First-principles data

We ran DFT (r2SCAN) on HfZr₂N₃ [P-3m1] (-0.5% uniaxial strain along [11-20]) and found that its average volume per atom is 11.8 A^3/atom.
When Ba₃PbTa₂O₉ [P-3m1] is calculated with DFT-PBEsol (remark: doubtful), the average electron effective mass is 1.35 m₀.
We ran DFT-PBE on SnSi₅Ge₆ [C2] (+1% biaxial strain in the (010) plane) (remark: doubtful) and found that its average electron effective mass is 0.14 m₀.
We ran WC on ZrTiS₄ [P-4m2] and found that its theoretical lowest direct band-gap energy E_dir is 0.311 eV.
We ran PBE+D3(BJ) on arsenic(III) sulfide [P-1] and found that its average electron effective mass is 0.62 m₀.
When MoVAl [I4mm] is calculated with PET-OMat-S (machine-learned potential), the G_VRH is 65.85 GPa, the Hill-averaged Young's modulus is 174.0 GPa, the elastic stiffness c11 is 248.7 GPa, the elastic stiffness c12 is 142.2 GPa, the elastic stiffness c13 is 122.3 GPa and the elastic stiffness c33 is 204.3 GPa.
We ran PW91 on Cd₂Hg₂STe₃ [Pm] (+2.4% biaxial strain in the (100) plane) and found that its average volume per atom is 34.2 A^3/atom.
We ran DFT (LDA) on CuAu-type copper indium diselenide (+3% uniaxial strain along [001], other dimensions held) and found that its theoretical bandgap is 0.00 eV. In experiments on unstrained CuInSe2 (phase not stated), the band gap is 0.98 eV (single crystal, 100 K, direct).
When Ti₃V₂N₅ [R-3m] (at 15 GPa) is calculated with TPSS (remark: doubtful), the average DOS within approximately ±0.2 eV of the Fermi level is 0.468 states/eV per atom.
When HfIn₃N₄ [Pm-3m] (on the lattice of HfSc3N4) is calculated with MACE-MPA-0 (machine-learned potential) (remark: without LO-TO splitting), the ω_max(Γ) is 523 cm^-1.
When hexagonal La2O3 [P-3m1] (+2.25% biaxial strain in the (0001) plane, other dimensions held) is calculated with DFT-PBEsol, the static relative permittivity is 35.6. Experiment gives unstrained La2O3 (P-3m1) a static permittivity of 30 (approximate).
When MgAl₂ZrO₆ [P4/mmm] is calculated with DFT-PBEsol (remark: doubtful), the average electron effective mass is 0.66 m₀.
We ran PBE+SOC on hexagonal vanadium diboride and found that its average DOS within approximately ±0.2 eV of the Fermi level is 0.407 states/eV per atom and its average band velocity magnitude at E_F is 4.907 10⁵ m/s.
When HfZr3O8 [C2/m] is calculated with DFT (r2SCAN) (remark: doubtful: it includes the strain energy of another functional's geometry), the E_form is -3.70 eV atom⁻¹.
When CsCl-type YCu is calculated with DFT-PBEsol, the average volume per atom is 19.9 A^3/atom.
When TiMo3N4 [C2/m] is calculated with DFT-PBEsol, the mean Ti-site bond distance (CN = 6) is 2.127 Å.